According to HSE06 ΔSCF on r2SCAN+rVV10 geometries, a Mo atom (in MoO2; bonded to 2 O, and to 3 O of the surface) of the adsorbed product of the step O-H* + O-MoO2Cl* → (O)2MoO2* + HCl (earlier: MoO2Cl2 binds at O-H and loses Cl as HCl) on hydroxylated monoclinic HfO2(-111), with 2.3 terminal OH and 2.3 bridging OH per nm² (coverage 0.76 per nm²) (remark: not checked against measurements; the product may have lower forms; less sure for a transition metal in a compound) has a Mo 3d5/2 core-electron binding energy shift (ΔCEBE) from Mo attached to 2 O and 2 Cl in an isolated MoO2Cl2 molecule of -2.51 eV.